Simulation summary

Si0.5Ge0.5(100)-(2 × 1) with singly H-capped dimer atoms and 4.9 × 10¹⁴ cm⁻² of H replaced by F, recoil ejection of SiF2 from the surface, kick along the outward normal to the group SiF2 as a whole, which has 2 Si-Si bonds to the surface and whose Si lies 3.01 Å below the highest atom, 1.22 nm² cell at 0 K, one trajectory after a recoil of 5.502 eV | r2SCAN molecular dynamics | net restoring force F acting on the recoiling SiF2 at 488.8 fs -0.08 eV/Å | net restoring force F acting on the recoiling SiF2 at 572.8 fs -0.02 eV/Å | net restoring force F acting on the recoiling SiF2 at 652.3 fs 0.07 eV/Å